Calculated properties

Calculations on the (10-10) face of BeNi₃Ti₂ [P6₃/mmc, No. 194] with r²SCAN yield a surface energy of 2.48 J/m^2. Calculations on the (001) face of ordered Zr₀.₈Ti₀.₂N [I4/m, No. 87] with RPBE (remark: on (001), next to Zr) yield a dissociative adsorption barrier of gas-phase H₂ (RPBE) of 0.80 eV, a RPBE transition-state energy for H₂ dissociation of 0.80 eV and a RPBE dissociative adsorption energy of H₂ (adjacent fragments) of 0.21 eV. With HSE06, we obtain for O₂SnZr₂ [I4/mmm, No. 139] a calculated VBM–CBM gap of 0.00 eV. With DD-RSH-CAM with spin-orbit coupling, we obtain for YAl3N4 [Cm] a calculated VBM–CBM gap of 4.24 eV. With r²SCAN, we obtain for Ba₇Ir₂Na₃ [Cmmm, No. 65] a B0 of 14 GPa. With r²SCAN, we obtain for the (01-15) face of Hf₅N₃Tl₂ [R-3m, No. 166] a surface energy of 1.46 J/m^2. Calculations on the (20-21) face of HfNi₆Si₄ [P-6m2, No. 187] with r²SCAN (remark: on the NiSi side of (20−21), next to Hf and Ni) yield a r2SCAN dissociative adsorption energy of NH₃ (adjacent fragments) of -1.87 eV. With r²SCAN, we obtain for ordered UGa₀.₅Al₁.₅ [R-3m, No. 166] an rms Fermi velocity of 2.16 10⁵ m/s, an intraband plasma frequency for a-axis polarisation of 2.35 eV, an intraband plasma frequency for b-axis polarisation of 2.35 eV and a Drude plasma frequency for E ∥ c of 2.31 eV.